First-principles data

Formula & Symmetry & System & Functional & Result \\
\hline
Li3Mg2 & P-1 & - & PBE & lattice parameter along the a axis 2.994 Å; b lattice parameter 4.814 Å; cell parameter along the c axis 7.627 Å \\
rhombohedral CaCN$_{2}$ & R$\bar{3}$m & point defect Ca$_\text{i}^{×}$, vs. pure elements, 32 atoms/cell & PBEsol & energy of formation 1.84 eV \\
trigonal Al$_{3}$PAs$_{2}$ & P3m1 & (11$\bar{2}$0)-oriented surface, 4.0 Å thick & r2SCAN & calculated direct band gap 2.563 eV \\
trigonal PbSbAsO$_{6}$ & P312 & - & HSE06@PBE & calculated direct band gap 3.584 eV \\